| Crystal | Case | Functional | Remark | Rice-Wang change in work of separation per solute atom, solute left in its as-cleaved position (negative if embrittling) [eV] |
|---|---|---|---|---|
| V at the Σ5 (210)/[001] symmetric tilt GB in body-centred cubic Mo | area per solute atom of 0.89 nm² | RPBE | only its sign in r2SCAN was checked against measurements; the fracture surfaces are metastable | 0.13 |